DFT results

Q: What does DFT (r2SCAN) give for stolzite (lead tungstate) (initialized in the I41/a phase)?
A: The lowest zone-center optical phonon frequency (negative if imaginary) is 59.14 cm⁻¹, the ε∞ (isotropic average) is 4.566, the orientationally averaged refractive index in the long-wavelength limit is 2.137 and the Δn (ne − no) is -0.062.
As measured, it has an electronic permittivity of 4.3 (single crystal, in the basal plane, 293 K, infrared reflectivity oscillator fit), a refractive index of 2.269 (stolzite, at 589 nm) and a size of the birefringence of 0.08 (stolzite, at 589 nm).

Q: What does DFT (r2SCAN) give for Pd3Cu5 (Cmmm) (+2.4% uniaxial strain along [001])?
A: The electronic DOS in a window of about ±0.2 eV centered on the Fermi energy is 0.350 states/eV per atom, the elastic strain energy is 1.091 meV atom⁻¹ and the uniaxial stress σ (positive in tension) is 1.030 GPa.

Q: What does hybrid DFT (HSE06) give for Li₄H₂O₂BrCl (Pm)?
A: The calculated bandgap energy is 5.2 eV.

Q: What does DFT (r2SCAN) give for CaCr₂As₂ (P3̄m1) (remark: not the ground state)?
A: The E_form is -0.7 eV/atom.

Q: What does mBEEF give for Ba₂Au₂Sn (Immm) (remark: doubtful: it includes the strain energy of another functional's geometry)?
A: The E_form is -0.8 eV/atom.

Q: What does rVV10 give for VPt2S5Se (P3m1)?
A: The E_form is -0.6 eV/atom.

Q: What does DFT (LDA) give for zinc blende titanium nitride?
A: The K0 is 228 GPa.
Experimentally, TiN (Fm-3m) has a bulk modulus of 292 GPa.

Q: What does PET-OMAD-S (machine-learned potential) give for SrAuPdSi₂ (I4̄m2)?
A: The E_form is -0.7 eV/atom.